| formula | symmetry | case | theory | remark | result |
|---|---|---|---|---|---|
| amorphous InGaZnO_x (In/Ga/Zn molar ratio 1/1/4) | - | Ga atom (bonded to 4 O; 3.63 Å from the defect) at interstitial H (charge +1; as a hydroxyl; nearest metals Zn at 2.4 Å, In at 2.5 Å, Zn at 2.5 Å, In at 2.6 Å and Zn at 2.7 Å) | LAK on r2SCAN geometries | such values missed their lab check; a learned potential made the glass; includes a lasting rearrangement of the glass | ⁷¹Ga QCC (C_Q) -16.1 MHz |
| amorphous InGaZnO_x (In/Ga/Zn molar ratio 3/2/1) | - | In atom (neighbours O at 2.10, 2.13, 2.17, 2.21, 2.24 and 2.53 Å; nearest metal Ga at 3.02 Å; 5.0 Å from the defect) at an O vacancy with one H 3.4 Å away (charge 0; as H on metal; the missing O was bonded to 2 In and 2 Ga; the metals nearest to the vacant site are Ga at 1.9 Å, In at 2.0 Å, Zn at 2.2 Å, Ga at 2.9 Å and Zn at 3.7 Å) | HSE06 on r2SCAN geometries | a learned potential made the glass; this form is never the stable one in HSE06 | s contribution to the local spin moment in the PAW sphere 0.003 electrons; α minus β p-electron population in the atom's PAW sphere 0.001 electrons; d contribution to the atomic spin moment inside the PAW sphere 0.000 electrons |
| V monomer on Rh(110) | - | - | PBEsol | the same calculation in r2SCAN+rVV10 missed its lab check on barriers; the adatom is metastable, as it's lower once it enters or rearranges the surface; functionals disagree on its spin | lowest hopping diffusion barrier 0.145 eV; E$_a$ for hopping along the second-fastest diffusion direction 1.390 eV |
| hexagonal molybdenum phosphide (MoP) | P-6m2 | free-standing (11-20) slab, 0.65 nm thick,, 4-atomic-layer slab, ordered O adsorption on the top side at a coverage of 5.6 × 10¹⁴ atoms/cm², conduction along [1-100] at 300 K | PBEsol + non-self-consistent spin-orbit coupling on rescaled r2SCAN geometries | not checked against measurements; a lower magnetic state may have been missed; functionals differ widely on its moments | width-normalised ballistic conductance for a chemical potential shift of -0.2 eV 2.22 G₀/nm; width-normalised ballistic conductance for a chemical potential shift of -0.1 eV 1.48 G₀/nm; width-normalised ballistic conductance for a chemical potential shift of +0.1 eV 2.54 G₀/nm; width-normalised ballistic conductance for a chemical potential shift of +0.2 eV 3.06 G₀/nm |